Simulation summary

crystal; space group; case; theory; remark; result
reaction CN* → C* + N* on Si-terminated tetragonal WSi2(112); -; -; harmonic transition-state theory on r²SCAN+rVV10//rev-vdW-DF2; "the same calculation in rev-vdW-DF2 missed its lab check on barriers; the surface itself rearranges; a much lower path may exist"; log10 of the reverse rate constant in s⁻¹ at 300 °C, per site at unit coverages -7.2
wurtzite gallium nitride; P6₃mc; Ir on the Ga site, net spin 1 μB at charge +1 and 2 μB at charge 0; HISS; such values missed their lab check; "E(q = +1, R_eq of q = 0) − E(q = +1, R_eq of q = +1) 0.67 eV; dimensionless Huang–Rhys coupling constant S for the defect relaxing in charge state +1 from its charge 0 geometry 14; effective phonon energy ħΩ in charge state +1, along the +1/0 configuration coordinate 42 meV; E(q = 0, R_eq of q = +1) − E(q = 0, R_eq of q = 0) 0.68 eV; dimensionless Huang–Rhys coupling constant S for the defect relaxing in charge state 0 from its charge +1 geometry 15; effective phonon energy ħΩ in charge state 0, along the +1/0 configuration coordinate 42 meV"